First-principles data

monoclinic In2AlP2As in Cm, (010)-oriented surface, film 8.2 angstroms in thickness
functional: DFT-r2SCAN
electron affinity: 3.8 eV

zincblende HgSe in F-43m, (110)-oriented surface, film 11.1 angstroms in thickness
functional: TPSS
electron affinity: 4.9 eV